Simulation summary

With r2SCAN+rVV10, we obtain for a top Sn atom (originally bonded to 5 O and 1 F) carrying 2 tfac (the surface has 2 F fewer; tfac = trifluoroacetylacetonate) on fluorinated (110)-oriented rutile SnO$_{2}$ with a surface fluorine concentration of 9.3 atoms nm⁻² (1.29 nm² surface cell) (remark: a state may be metastable; sensitive to the slab's thickness) a Bader charge of the Sn atom of 2.61 e, a Σq_Bader over the ligands of -1.23 e, an outward displacement of the Sn atom of 1.14 Å, a shortest tin–surface bond length of 2.02 Å and a number of surface bonds retained by the Sn atom of 3.